Calculations on a (11-20) film of SrBiO3 (about 12 Å thick (on the ordered crystal's own axes), with Se for the outermost O) with HISS yield a calculated lowest direct bandgap of 1.921 eV.
Calculations on a Zn_V (q = 0) center in VCuZn6 (space group P4/mmm) (pure-element reservoirs, 32-atom supercell) with PBEsol yield a formation energy E_f of 0.4 eV.
With r2SCAN+D3(BJ)-ATM, we obtain for a Ta_Sn center in ZnSnSb2 (space group I-42d) (1/8 substitution) a total spin moment ms of the cell of 1 Bohr magnetons and a maximum spin magnetic moment on a single atom of 0.638 Bohr magnetons.
Calculations on Zr substituting for In in Nb3In (space group Pm-3n) (1 in 8) with r²SCAN yield an electronic density of states near the Fermi level (within about 0.4 eV) of 1.122 states/eV per atom.
Calculations on Y3Rh2PdIn3 (space group P-62m) with PET-MAD-S 1.6 (machine-learned potential) yield a lowest q = 0 optical phonon frequency ν_opt (minus sign if imaginary) of 69.62 1/cm.
With optB86b-vdW, we obtain for a (100)-oriented Y2Pd2In surface (space group P4/mbm) (film 7.7 angstroms in thickness) (remark: doubtful: it includes the strain energy of another functional's geometry) an E_surf of 1.5 J/m^2.
Calculations on a Sc_Ba center (6-fold site) in mazorite (Ba3P2O8) (16.7% Sc-doped) with vdW-DF2 yield a total spin moment ms of the cell of 1 Bohr magnetons.
Calculations on a (110)-oriented La2Ni surface (space group C2/m) (film 10.5 angstroms in thickness) with r²SCAN yield an electronic density of states near the Fermi level (within about 0.2 eV) of 1.031 states/eV per atom.